Computed values

r2SCAN+rVV10 run on AlLuO3 in R3c finished: formation enthalpy = -3.63 eV/atom
r2SCAN+rVV10 run on Ru3NaKAs3 in P4mm finished: formation enthalpy = -0.44 eV/atom
DFT-r2SCAN run on rock-salt LaSb in Fm-3m finished: formation enthalpy = -1.53 eV/atom [experiment: formation enthalpy = -70.8 kcal/mol (NaCl type)]
DFT-PBEsol run on RhNbSb in Pnma finished: formation enthalpy = -0.36 eV/atom